Simulation summary

CuRu₄Nb₃ (No. 139) by DFT (PBEsol) => mean density of states in a window of roughly ±0.2 eV centred on EF 0.349 states/eV per atom, polycrystalline shear modulus in the Voigt-Reuss-Hill approximation 100.2 GPa, Young's modulus (Voigt–Reuss–Hill average) 265.4 GPa, C11 407.0 GPa, C12 164.0 GPa, C13 188.6 GPa